DFT results

galena (PbS), La at the Pb position | HSE06 (remark: further charges may be stable) | E(+/0) - E_VBM: 0.81 eV | E_CBM - E(+/0): 0.00 eV
TlCuThSe3 in No. 63, F at the Se position, at (0, 0.37, 0.57), Wyckoff 8f | HSE06 | E(+/−) - E_VBM: 2.03 eV | E_CBM - E(+/−): 0.23 eV
CuAu-ordered InAlAs2, Sn at the In position | r²SCAN+rVV10 with HSE06 band edges | E(+/0) - E_VBM: 1.52 eV | E_CBM - E(+/0): 0.01 eV
IrV3O9 in C2/c, interstitial O | DD-RSH-CAM (remark: further charges may be stable) | E(0/−) - E_VBM: 0.91 eV | E_CBM - E(0/−): 1.57 eV | E(−/2−) - E_VBM: 0.95 eV | E_CBM - E(−/2−): 1.52 eV
wurtzite-stannite Cu2HgGeS4 in No. 31, H interstitial defect | r²SCAN with HSE06 band edges | E(+/−) - E_VBM: 1.01 eV | E_CBM - E(+/−): 0.18 eV
Li2CdSnS4 in Pmn21, Sn on Li's site | r²SCAN with HSE06 band edges | E(3+/2+) - E_VBM: 0.98 eV | E_CBM - E(3+/2+): 2.08 eV | E(2+/+) - E_VBM: 1.08 eV | E_CBM - E(2+/+): 1.99 eV | E(+/−) - E_VBM: 2.62 eV | E_CBM - E(+/−): 0.45 eV
α-Al2O3 in R-3c, C on Al's site next to Ca on Al's site | r²SCAN (remark: C_Al–Ca_Al(-4) has rearranged away from the named sites; the host may rearrange around C_Al–Ca_Al(-4); C_Al–Ca_Al(-4) may not be converged; C_Al–Ca_Al(-6) can rearrange into a lower defect; C_Al–Ca_Al(-6) has rearranged away from the named sites; the host may rearrange around C_Al–Ca_Al(-6); C_Al–Ca_Al(-6) may not be converged) | E(4−/6−) - E_VBM: 6.50 eV
Al4GeO8 in No. 12, O interstitial | r²SCAN with HSE06 band edges | E(+/0) - E_VBM: 1.33 eV | E_CBM - E(+/0): 4.61 eV | E(0/−) - E_VBM: 2.48 eV | E_CBM - E(0/−): 3.47 eV | E(−/2−) - E_VBM: 3.08 eV | E_CBM - E(−/2−): 2.87 eV